free-standing (111) slab of monoclinic (P21/c) HfO2 with 6 cation layers, bare, doped with 2 N for O and 1 O vacancy per 49 Å² cell, dopants in the outermost cation layer / LDA on r²SCAN+rVV10 geometries (remark: the same calculation in r2SCAN+rVV10 missed its lab check) / segregation energy from the film's middle (negative if favorable): -0.637 eV per N